Crystal  Symmetry  Theory  Result
NaInUCl6  P-31c, No. 163  r²SCAN+U  μ_U 1.89 Bohr magnetons
MgNi4CoO8  P-1, No. 2  hybrid DFT (HSE06)  calculated lowest direct bandgap 2.43 eV